First-principles data

amorphous phase of In-Ga-Zn-O with 1:2:1 cation stoichiometry, O atom (bonded to 2 In, 1 Ga and 1 Zn; 3.38 Å from the defect) at interstitial H (charge +1; as a hydroxyl; nearest metals In at 2.6 Å, Zn at 2.7 Å, In at 2.8 Å, Zn at 2.9 Å and In at 3.0 Å) by r²SCAN (remark: not checked against measurements; a learned potential made the glass; without the cell's charged background, about 0.2 eV higher per unit of positive charge; with the core hole its sign may differ) → O 1s XPS binding energy shift (initial-state approximation) referenced to the mean of all O sites in the defect-free film -0.11 eV, change in the atom's initial-state O 1s binding energy on introducing the defect 0.31 eV
amorphous phase of In-Ga-Zn-O with 1:4:1 cation stoichiometry, O atom (bonded to 3 Ga; 3.45 Å from the defect) at interstitial H (charge -1; as H on metal; nearest metals Ga at 1.7 Å, Zn at 1.9 Å, Zn at 2.6 Å, Ga at 3.1 Å and Ga at 3.3 Å) by r²SCAN (remark: such values missed their lab check; a learned potential made the glass; usually not the lowest form at this charge) → NQCC C_Q for ¹⁷O 5.13 MHz, quadrupolar asymmetry parameter ηQ 0.50
dissociation step N2H4(ad) → 2 NH2(ad) on Ir(111) initially covered with 1.9 × 10¹⁴ acac per cm², 1.61 nm² cell, acac: acetylacetonate by rev-vdW-DF2 → N–N separation in the transition state of the bond undergoing scission 1.89 Å, magnitude of the imaginary vibrational wavenumber at the saddle point, slab kept rigid 316 cm⁻¹, net Bader charge of the adsorbate at the transition state 0.05 e, ΔE_ZPE‡ for the forward reaction -0.09 eV
homogeneous gas-phase protolytic reaction between Mo(CH2CHCH2)4 and HI producing Mo(CH2CHCH2)3I and CH3CHCH2 by r²SCAN-D4//ωB97X-D3(BJ) (remark: the same calculation in ωB97M-V missed its lab check on activation energies) → enthalpy change at 298 K from the separated reactants to the singlet activated complex of step 1 of 2 25.5 kJ/mol
C [No. 227], complex formed by substitutional Mg and the H interstitial, charge +1, spin 1, about C3v symmetry, nucleus: C with 4 C at 1.47 to 1.56 Å, 1.47 Å from the atom with the most spin, mean of 6 alike by PBEsol on HSE06 geometries → ¹³C isotropic hyperfine parameter a_iso -5.03 MHz, anisotropic ¹³C HFC A_aniso (A∥ = A_iso + 2A_aniso) 1.36 MHz, net unpaired spin inside the atomic Voronoi polyhedron 0.017 electrons
AlAs [No. 216], in compression along [100], other stresses relaxed by RPBE → true stress in compression at 12% strain 6.34 GPa, true stress in compression at 14% strain 6.92 GPa, true stress in compression at 16% strain 7.45 GPa, true stress in compression at 18% strain 7.85 GPa, true stress in compression at 20% strain 8.15 GPa, true stress in compression at 22% strain 8.24 GPa
4H-SiC [P63mc], interstitial C next to interstitial O, net spin 0 μB at charge +2 and 1 μB at charge +1 by HISS (remark: from an extrapolated curve; such barriers missed their lab check, and real ones can be far lower) → Eb,n (classical, CC diagram, q = +2 before capture) 2.33 eV
clean (10-10) surface of AlN, O atom (in C5H2F5O2; bonded to H and C, and to Al of the surface; donating an H bond to O) of reacted hexafluoroacetylacetone (enol) (split into C5H2F5O2 (on Al and N) and F (on Al)), coverage 1.08 per nm² by r²SCAN+rVV10 (remark: other products may be lower) → d(O–H) 1.01 Å, d(O–C) 1.42 Å, d(O–Al_surf) 1.93 Å, donated H-bond length (H···O) 1.66 Å, height above the topmost non-hydrogen atom of the adsorbate-free surface 1.8 Å
theta-Al2O3, complex formed by a Hf substitutional on Al and a Si substitutional on Al, charge +1, spin 1/2, on the Al site with 4 O at a mean 1.77 Å and the Al site with 6 O at a mean 1.93 Å, about Cs symmetry, nucleus: Al with 6 O at 1.84 to 2.01 Å, 4.38 Å from the atom with the most spin by HSE (remark: this charge is never the stable one) → net unpaired spin inside the atomic Voronoi polyhedron 0.007 electrons, local s-channel spin population (PAW-sphere projection) 0.003 electrons, p contribution to the site's PAW-sphere spin magnetisation 0.003 electrons, d-orbital spin population in the atom's PAW sphere 0.001 electrons
ZrN [Fm-3m], under a constant hydrostatic tension of 2 GPa, in tension along [100], other stresses relaxed, stress and strain counted from the hydrostatic state by r²SCAN (remark: past the first instability in r2SCAN) → min. Zr-N distance at max. stress (neighbors defined at zero strain) 2.26 Å, length of the longest original Zr–N bond at the stress maximum 2.59 Å
HfF4 surface with (-111) orientation, reaction HfCl3* + F* + HCl(g) → HfCl4* + HF(g) at a top Hf atom (originally bonded to 6 F), 1.78 nm² cell by HSE06-D3(BJ)//r²SCAN+rVV10 (remark: not checked against measurements; a state may be metastable) → energy of reaction for ligand uptake 0.74 eV
trigonally bonded (sp²) a-BN, reaction B-N + HBr → B-Br + H-N of one molecule with one B-N bond, mean over 3 typical bonds by r²SCAN+rVV10 (remark: this method missed its lab check on reaction energies; the glass is a bond-switching model; many such bonds gave no path; at some sites the attacked bond doesn't fully break) → energy of reaction from the separated gas molecule and glass, negative when energetically favored 1.39 eV
SiH3 at Si-terminated MoSi2(112) (tetragonal polymorph) precovered by 1.8 C6H6 per nm², 1.65 nm² cell by r²SCAN+rVV10//rev-vdW-DF2 (remark: the same calculation in rev-vdW-DF2 missed its lab check on clean surfaces; an adsorbed state may be short-lived; the clean surface's cell may differ in width) → shift in adsorption energy vs. the clean surface (positive if weaker) 0.25 eV
the aqueous equilibrium [TiO(OH)4]²⁻ + C9H7NO ⇌ [TiO(C9H6NO)(OH)3]²⁻ + H2O, ligand, in any protonation state: 8-hydroxyquinolinate by ωB97M-V/SMD//B3LYP-D4 with no outer waters (remark: not checked against measurements, and ωB97M-V/SMD's mean absolute error on binding constants is 9.3 log units) → common logarithm of the reaction equilibrium constant at 25 °C 4.4, standard molar Gibbs energy of reaction at 25 °C -24.9 kJ/mol
bare rutile TiO2(110), ordered monolayer of the carboxylic acid C7H5F9O2 (R-COOH → RCOO* + H*, R = 1H,1H,2H,2H-perfluorohexyl, H* on a surface anion), 3.49 molecules per nm², 2 per cell by rev-vdW-DF2 (remark: this kind of calculation missed its lab check; sensitive to the slab's thickness; such tilts were far too large; protons moved, so the layer isn't quite the equation's product) → average angle between the molecular tails and the surface normal 25.5 degrees
substrate-free ZrO2 film 6 cation layers thick, cut parallel to the (101) plane of the tetragonal P42/nmc crystal, indexed on a 3.6 × 3.6 × 5.2 Å cell, with 2 H2O taken up on each face, doped with 1 Ge for Zr per 45 Å² cell, dopants in the second cation layer by one-shot HSE06 on r²SCAN+rVV10 orbitals and geometries (remark: not checked against measurements; sensitive to the arrangement of H; the k-mesh can miss a band edge) → ionization potential (IP) at the face nearest the dopants 7.85 eV, ionisation potential of the surface furthest from the dopants 7.60 eV, surface electron affinity on the side of the slab closer to the dopants 2.00 eV, electron affinity (EA) at the face farther from the dopants 1.75 eV, computed E_gap (counting any surface states) 5.8 eV